Simulation summary

When CaTiO3 in the perovskite structure with 2 Nd and 2 Al substituting for Ca and Ti, respectively, per 8 f.u. (one quasi-random cell, stress-free, space group Pm, pseudocubic axes a ≤ b ≤ c) is calculated with PBEsol on r2SCAN+rVV10 geometries (remark: not checked against measurements), the average Born effective charge of Nd along the a axis is 4.05 e, the avg. Nd Born effective charge (BEC, bb component) is 3.83 e, the average Born effective charge of Nd along the c axis is 4.06 e, the average Born effective charge of Ca along the a axis is 2.44 e, the avg. Ca Born effective charge (BEC, bb component) is 2.62 e and the average Born effective charge of Ca along the c axis is 2.51 e.